DFT results

Compound  Symmetry  Case  Method  Remark  log₁₀ c_v for 50% Cl trapping at 100 °C (c_v in vacancies per host atom)  log₁₀ c_v for 50% Cl trapping at 400 °C (c_v in vacancies per host atom)  log₁₀ c_v for 50% Cl trapping at 800 °C (c_v in vacancies per host atom)
molybdenum phosphide  P-6m2, no. 187  V_Mo–Cl complex  RPBE on rescaled r2SCAN geometries  not checked against measurements  -47.9  -27.0  -17.4